crystal	case	functional	remark	result
reaction Ru(acac)(CO)* → Ru(acac)* + CO* on Ru(10-11)	acac: acetylacetonate	rev-vdW-DF2	-	breaking Ru-O bond distance at the TS 2.93 Å; magnitude of the imaginary vibrational wavenumber at the saddle point, slab kept rigid 47 1/cm; net QTAIM charge on the adsorbate in the transition state -0.85 e; zero-point energy correction to the forward activation energy -0.03 eV
adsorbed RuO$_3$(OH) + adsorbed H → adsorbed RuO$_3$ + adsorbed H$_2$O on Ru/Si-terminated CsCl-type RuSi(110)	-	rev-vdW-DF2	the saddle is only one stage's, and another may be higher; DFT didn't follow the whole path; a reactant or product has no intact minimum	breaking Ru-O bond distance at the TS 2.03 Å; forming O-H bond distance at the TS 1.43 Å; magnitude of the imaginary vibrational wavenumber at the saddle point, slab kept rigid 1088 1/cm; net QTAIM charge on the adsorbate in the transition state -2.06 e; zero-point energy correction to the forward activation energy -0.06 eV
the reaction Ru(OH)* → Ru* + OH* on Al-terminated RuAl(100)	-	rev-vdW-DF2	-	breaking Ru-O bond distance at the TS 2.86 Å; magnitude of the imaginary vibrational wavenumber at the saddle point, slab kept rigid 126 1/cm; net QTAIM charge on the adsorbate in the transition state -2.66 e; zero-point energy correction to the forward activation energy 0.01 eV